Computed values

compound & space group & theory & remark & Pugh's ductility index (B/G) & longitudinal sound velocity [km s⁻¹] & speed of sound (transverse waves) [km s⁻¹] & average sound speed v_avg [km s⁻¹] & Debye temperature TD [K] & κ_min [W/(m K)] \\
\hline
trigonal Sr2RuZn6 & P-3m1, no. 164 & r²SCAN & metallic, and in good metals electrons carry most of the heat & 2.44 & 3.48 & 1.79 & 2.01 & 220 & 0.54 \\